Calculated properties

Within r2SCAN, Mn₂HgTe₄ (#227) is found to have a mass density of 6.62 g/cm³, an energy above the convex hull of competing phases of 35 meV per atom, an E_coh per atom of 2.65 eV per atom and an electronic density of states at the Fermi level N(EF) of 0.42 per eV per atom.